Simulation summary

tetragonal Ca2Zn3GaGe4 [P-4m2], neutral V_{Zn} defect (5-fold site), 30-atom cell, from the pure elements / optPBE-vdW (remark: doubtful: it includes the strain energy of another functional's geometry) / formation energy E_f: -0.02 eV